Simulation summary

[r2SCAN] TiZr6N6H2 (space group R-3m): rigidity modulus = 142 GPa, Young's modulus = 354 GPa